DFT results

When a free-standing (001) slab of tetragonal (P42/nmc) HfO<sub>2</sub> with 8 cation layers (indexed on a 3.6 × 3.6 × 5.2 Å cell, with 2 H2O taken up on each face per 25 Å² cell) is calculated with PBEsol on r2SCAN+rVV10 geometries (remark: the same calculation in r2SCAN+rVV10 missed its lab check; it may have no barrier to the lower form; only metastable), the surface energy (mean of both faces, relative to the crystal and free H2O at 0 K) is 0.08 J/m2 and the energy change from the bare film (per H2O taken up, negative if favorable) is -1.082 eV. We ran r2SCAN+rVV10 on a vacuum-separated Hf<sub>0.5</sub>Zr<sub>0.5</sub>O<sub>2</sub> (-111) slab containing 3 cation layers and constructed from the monoclinic structure (space group P21/c) (Hf and Zr in alternate planes, with 4 H2O taken up on each face per 44 Å² cell) (remark: this method missed its lab check) and found that its surface energy (mean of both faces, relative to the crystal and free H2O at 0 K) is -0.40 J/m2 and its energy change from the bare film (per H2O taken up, negative if favorable) is -1.252 eV. We ran LDA on r2SCAN+rVV10 geometries on a free-standing (110) film of 8 cation layers cut from monoclinic (P21/c) ZrO2 (with 4 H2O taken up on each face per 39 Å² cell) (remark: the same calculation in r2SCAN+rVV10 missed its lab check) and found that its surface energy (mean of both faces, relative to the crystal and free H2O at 0 K) is -1.10 J/m2 and its energy change from the bare film (per H2O taken up, negative if favorable) is -1.603 eV.